Nb3MoO6 (space group R3) was studied in PBE, where its density of states N(E) averaged over approximately E_F ± 0.4 eV equals 0.586 states/eV per atom.

S substituting for P (site 2 of 2) in B5P3As2 (space group Imm2) (16.7% S) was studied in r2SCAN, where its unit-cell edge length a equals 3.298 Å, its b lattice parameter equals 16.34 Å, its lattice parameter c equals 4.620 Å, its average bond length at the dopant site (4 nearest neighbors) equals 2.033 Å and its lattice volume change on a per-atom basis equals 0.111 %.